Simulation summary

| Crystal | Space group | System | measured | Functional | Remark | Result |
|---|---|---|---|---|---|---|
| SrMoO4 | P21/c | - | SrMoO4 (I41/a): formation enthalpy = -1544 kJ/mol | r2SCAN meta-GGA | - | formation energy -2.72 eV per atom |
| Ba6Ni5O15 | R32 | Ba 3d5/2 core level | - | HSE06 hybrid DFT | - | EB measured from E_VBM 773.39 eV |
| Bi5CuS8 | C2 | - | - | HSE06 with spin–orbit coupling | - | intrinsic charge-carrier density (ni, 300 K) 2.2e+16 per cm³; intrinsic charge-carrier density (ni, 600 K) 1.7e+18 per cm³; intrinsic charge-carrier density (ni, 900 K) 9.7e+18 per cm³ |
| NaBa3NbO6 | R-3c | 600 K | - | r2SCAN meta-GGA | - | phonon frequency below which 50% of the heat is carried for a grain size of 100 nm 50 1/cm; phonon frequency below which 90% of the heat is carried for a grain size of 100 nm 192 1/cm |
| Mn2WSe4 | P1 | - | - | r2SCAN meta-GGA | - | vibrational free energy F_vib at T = 50 K 29 meV atom⁻¹; vibrational free energy F_vib at T = 100 K 25 meV atom⁻¹; vibrational free energy F_vib at T = 200 K 5 meV atom⁻¹; vibrational free energy F_vib at T = 298 K -26 meV atom⁻¹; vibrational free energy F_vib at T = 600 K -164 meV atom⁻¹; vibrational free energy F_vib at T = 1000 K -406 meV atom⁻¹ |
| B1 magnesium telluride | - | - | - | r2SCAN+rVV10 | - | Mg RMS displacement per axis at 298 K 0.124 Å; Te RMS displacement per axis at 298 K 0.101 Å |
| Ca2BiVO6 | Cmc21 | mobile electrons | - | r2SCAN with spin–orbit coupling | The electrons are so heavy that they may hop rather than move in bands, which the calculation assumes | Seebeck coefficient (1e+18 cm⁻³ doping, 300 K) -754 μV K⁻¹; Seebeck coefficient (1e+19 cm⁻³ doping, 300 K) -556 μV K⁻¹; Seebeck coefficient (1e+20 cm⁻³ doping, 300 K) -359 μV K⁻¹; Seebeck coefficient (1e+21 cm⁻³ doping, 300 K) -170 μV K⁻¹ |
| Na2HPO4·H2O | P-1 | hole carriers | - | r2SCAN with spin–orbit coupling | The holes are so heavy that they may hop rather than move in bands, which the calculation assumes | Seebeck coefficient (1e+18 cm⁻³ doping, 900 K) 868 μV K⁻¹; Seebeck coefficient (1e+19 cm⁻³ doping, 900 K) 670 μV K⁻¹; Seebeck coefficient (1e+20 cm⁻³ doping, 900 K) 471 μV K⁻¹; Seebeck coefficient (1e+21 cm⁻³ doping, 900 K) 272 μV K⁻¹ |